Calculated properties

According to G0W0@ωB97X-D3(BJ)//ωB97X-D3(BJ), gaseous InF3(SMe2) (name: (dimethyl sulfide)trifluoroindium) (remark: not checked against measurements) has an IE of occupied level 14, numbered from the top with degenerate levels merged of 25.2 eV, an IE of occupied level 15, numbered from the top with degenerate levels merged of 26.8 eV and an IE of occupied level 16, numbered from the top with degenerate levels merged of 34.5 eV. At the G0W0@ωB97X-D3(BJ)//ωB97X-D3(BJ) level, gaseous SnMe2(OMe)2 (name: dimethoxodimethyltin) (remark: not checked against measurements) shows an IE of occupied level 14, numbered from the top with degenerate levels merged of 21.6 eV, an IE of occupied level 15, numbered from the top with degenerate levels merged of 22.7 eV and an IE of occupied level 16, numbered from the top with degenerate levels merged of 29.8 eV. According to G0W0@ωB97X-D3(BJ)//ωB97X-D3(BJ), gaseous c-C4F8 (name: octafluorocyclobutane) (remark: not checked against measurements) has an IE of occupied level 14, numbered from the top with degenerate levels merged of 28.9 eV, an IE of occupied level 15, numbered from the top with degenerate levels merged of 39.0 eV and an IE of occupied level 17, numbered from the top with degenerate levels merged of 40.6 eV. At the G0W0@ωB97X-D3(BJ)//ωB97X-D3(BJ) level, gaseous AlMe3(PMe3) (name: trimethyl(trimethylphosphine)aluminium) (remark: not checked against measurements) shows an IE of occupied level 14, numbered from the top with degenerate levels merged of 23.2 eV and an IE of occupied level 15, numbered from the top with degenerate levels merged of 25.0 eV. According to G0W0@ωB97X-D3(BJ)//ωB97X-D3(BJ), gaseous TeCl(OtBu) (name: (tert-butoxo)chlorotellurium) (remark: not checked against measurements) has an IE of occupied level 14, numbered from the top with degenerate levels merged of 20.1 eV, an IE of occupied level 15, numbered from the top with degenerate levels merged of 22.7 eV, an IE of occupied level 16, numbered from the top with degenerate levels merged of 25.1 eV, an IE of occupied level 17, numbered from the top with degenerate levels merged of 25.1 eV and an IE of occupied level 18, numbered from the top with degenerate levels merged of 30.8 eV. At the G0W0@ωB97X-D3(BJ)//ωB97X-D3(BJ) level, gaseous SbCl3(PMe3) (name: trichloro(trimethylphosphine)antimony) (remark: not checked against measurements) shows an IE of occupied level 14, numbered from the top with degenerate levels merged of 23.6 eV, an IE of occupied level 15, numbered from the top with degenerate levels merged of 23.9 eV and an IE of occupied level 16, numbered from the top with degenerate levels merged of 25.7 eV.